Calculated properties

1. NO on the Ru(0001) surface at a 2,4-dimethylpentadienyl precoverage of 1.3 nm⁻², 1.59 nm² cell, dmpd: 2,4-dimethylpentadienyl: RPBE//rev-vdW-DF2 (remark: the same calculation in rev-vdW-DF2 missed its lab check on clean surfaces; the clean surface's cell may differ in width) weakening of adsorption relative to the clean surface (positive if weaker) -0.17 eV
2. Rh(EtCp)(CO)2 adsorbed on Rh(111) precovered with 10.2 O per nm², 1.57 nm² cell: optB88-vdW//rev-vdW-DF2 (remark: the same calculation in rev-vdW-DF2 missed its lab check on clean surfaces; it may split as it lands) weakening of adsorption relative to the clean surface (positive if weaker) 0.91 eV
3. Ni(CH₂CHCH₂)₂ adsorbed on the Cl-precovered (5.2 nm⁻²), Ni/Si-terminated NiSi(111) surface, 1.16 nm² cell: optB88-vdW//rev-vdW-DF2 (remark: the same calculation in rev-vdW-DF2 missed its lab check on clean surfaces; the layer rearranges into a higher form than its reference, and a lower one may exist; the search may have missed a lower arrangement of the layer; it binds differently on the clean surface) weakening of adsorption relative to the clean surface (positive if weaker) 1.55 eV
4. MoO₂Br₂ adsorbed on Mo(321) with a precoverage of 7.2 CH₃ nm⁻², 1.11 nm² cell: RPBE//rev-vdW-DF2 (remark: the same calculation in rev-vdW-DF2 missed its lab check on clean surfaces; the layer rearranges into a higher form than its reference, and a lower one may exist; an adsorbed state may be short-lived; it may split as it lands; the search may have missed a lower arrangement of the layer) weakening of adsorption relative to the clean surface (positive if weaker) 3.68 eV
5. Mo(N(CH3)2)4 adsorbed on Si-terminated tetragonal MoSi2(112) precovered with 4.8 I per nm², 1.65 nm² cell: optB88-vdW//rev-vdW-DF2 (remark: the same calculation in rev-vdW-DF2 missed its lab check on clean surfaces; includes a transfer of charge that depends on the cell, and is probably overstated; an adsorbed state may be short-lived; it binds differently on the clean surface) weakening of adsorption relative to the clean surface (positive if weaker) 1.37 eV
6. SiH₃Cl adsorbed on Co-precovered (5.4 nm⁻²) Si-terminated CoSi₂(111), 1.12 nm² cell: optB88-vdW//rev-vdW-DF2 (remark: the same calculation in rev-vdW-DF2 missed its lab check on clean surfaces; an adsorbed state may be short-lived; it may split as it lands; it binds differently on the clean surface) weakening of adsorption relative to the clean surface (positive if weaker) -1.84 eV
7. Si₂Cl₆ adsorbed on Br-precovered (5.9 nm⁻²) Si-terminated Mo₃Si(110), 1.35 nm² cell: optB88-vdW//rev-vdW-DF2 (remark: the same calculation in rev-vdW-DF2 missed its lab check on clean surfaces; it binds differently on the clean surface) weakening of adsorption relative to the clean surface (positive if weaker) 0.15 eV
8. Co(iPr-amd)2 adsorbed on Co/Si-terminated CoSi(100) precovered with 0.6 iPr-amd per nm², 1.56 nm² cell, iPr-amd: N,N'-diisopropylacetamidinate: RPBE//rev-vdW-DF2 (remark: the same calculation in rev-vdW-DF2 missed its lab check on clean surfaces; an adsorbed state may be short-lived; close to its periodic image, so may depend on the cell's size; may be bound too weakly, as this method favours another spin) weakening of adsorption relative to the clean surface (positive if weaker) 2.21 eV
9. Cu(hfac)(cod) adsorbed on Al-terminated θ-CuAl2(001) precovered with 13.7 H per nm², 1.83 nm² cell, cod: 1,5-cyclooctadiene, hfac: hexafluoroacetylacetonate: optB88-vdW//rev-vdW-DF2 (remark: the same calculation in rev-vdW-DF2 missed its lab check on clean surfaces; the surface itself rearranges; the layer rearranges into a higher form than its reference, and a lower one may exist; an adsorbed state may be short-lived; it may split as it lands; a bond is so stretched that an adsorbate may be little more than its pieces; may include a further rebuilding of the surface; it binds differently on the clean surface) weakening of adsorption relative to the clean surface (positive if weaker) -0.05 eV
10. Sc(Me-amd)3 adsorbed on Al/Sc-terminated Al3Sc(111) precovered with 6.9 H per nm², 2.03 nm² cell, Me-amd: N,N'-dimethylacetamidinate: optB88-vdW//rev-vdW-DF2 (remark: the same calculation in rev-vdW-DF2 missed its lab check on clean surfaces; the search may have missed a lower arrangement of the layer; it binds differently on the clean surface) weakening of adsorption relative to the clean surface (positive if weaker) 0.58 eV
11. atomic H adsorbed on Al/Ni-terminated NiAl(110) precovered with 8.5 H per nm², 1.64 nm² cell: rev-vdW-DF2 (remark: this method missed its lab check on clean surfaces; the clean surface's cell may differ in width) weakening of adsorption relative to the clean surface (positive if weaker) 0.29 eV